DFT results

iron nickel germanide (FeNi9Ge2) (space group #123) by r²SCAN → shear modulus of elasticity 101 GPa, tensile modulus 261 GPa, transverse contraction ratio 0.29, D_calc 9.18 g/cm3, B 212 GPa, elastic anisotropy index Aᵁ 0.38